First-principles data

Q: What does r²SCAN give for a periodically ordered alloy containing 1 S_Ge per 16 Ge lattice sites in Ge (germanium) (space group Fd-3m) (Ge15S (F-43m), uncharged cell) (remark: good to about 1 Å³)?
A: The (V_alloy − V_host) per S atom is 5.7 Å^3.